Calculated properties

Within vdW-DF2, CdHg2SSe2(100) (Cmc2_1, #36) (t_film = 19.2 Å) is found to have an EA of 5.46 eV.
The (010) surface of Ga2AlBAs4 (Cm) (7.7 Å film) was studied in optPBE-vdW, where its EA equals 4.39 eV.
LaPdP(11-20) (P6_3/mmc, #194) (t_film = 8.5 Å) was studied in HSE06 hybrid DFT, where its EA equals 2.88 eV.
A sheet of PtS2 (Pbca) (2 layers) was studied in vdW-DF-cx, where its EA equals 4.00 eV.
The (100) surface of Sr5N2Se2 (C2/m) (11.5 Å film) was studied in r2SCAN+D4, where its EA equals 2.14 eV.
Li2CaBr4(010) (C2/m, #12) (t_film = 8.5 Å) was studied in HISS, where its EA equals 2.11 eV.
A free-standing 2D crystal of InSbSe3 was studied in EV93, where its EA equals 4.22 eV.
The (11-20) surface of Eu2H3Br (P-3m1) (4.0 Å film) was studied in r2SCAN meta-GGA, where its EA equals 1.83 eV.
A sheet of NiO2 (P63mc) (3 layers) was studied in rVV10, where its EA equals 7.22 eV.
The (100) surface of Hg3ZnSe4 (I-42m) (6.0 Å film) was studied in GAM, where its EA equals 4.63 eV.
NiAs-type BaO(11-20) (t_film = 11.2 Å) was studied in SCAN+rVV10, where its EA equals 0.72 eV. When BaO (Fm-3m) is measured, the electron affinity is 1 eV.
A free-standing 2D crystal of PtSSe (Cm, #8) (2 ML) was studied in r2SCAN+D3(BJ) (remark: doubtful), where its EA equals 4.82 eV.
SrHOBr(11-20) (P6_3mc, #186) (t_film = 10.4 Å) was studied in r2SCAN meta-GGA, where its EA equals 1.37 eV.
A film with its surfaces parallel to the (001) planes of RbNaMgO2 (around 9 Å in thickness, indices relative to the ordered structure's axes) was studied in HSEsol+SOC, where its EA equals 1.35 eV.
Within HSE06 hybrid DFT, the (010) surface of MgCdTe2 (C2/m) (8.4 Å film) is found to have an EA of 4.38 eV.
ordered Cd0.75Hg0.25O(010) (Pmn2_1, #31) (t_film = 12.7 Å) was studied in HISS, where its EA equals 5.39 eV.
Within DFT (PBEsol), GaNbO4(001) (P2/c, #13) (t_film = 4.9 Å) is found to have an EA of 4.44 eV.
The (100) surface of RbNaS (P4/nmm) (4.7 Å film) was studied in sX-LDA, where its EA equals 1.15 eV.
Within HSE06 hybrid DFT, a free-standing 2D crystal of ordered GaTe0.5Se0.5 is found to have an EA of 3.69 eV.
RbTlI2(11-20) (R3m, #160) (t_film = 12.3 Å) was studied in HISS, where its EA equals 2.07 eV.
CdZn2Te3(100) (Cmc2_1, #36) (t_film = 19.7 Å) was studied in r2SCAN meta-GGA, where its EA equals 3.56 eV.
A free-standing 2D crystal of ordered Hf0.4Zr0.6Se2 (C2/m, #12) (1 ML) was studied in TASK, where its EA equals 4.75 eV.
Within r2SCAN+rVV10, a free-standing 2D crystal of ZrSSe (P2/m, #10) (3 ML) is found to have an EA of 5.41 eV.
Within r2SCAN+D3(BJ), a free-standing 2D crystal of PdSe6I2 is found to have an EA of 4.51 eV.